Task: estimate the r2SCAN meta-GGA result for Zr3Pt3In2Sb (Imm2, No. 44).
Answer: formation energy -1.03 eV/atom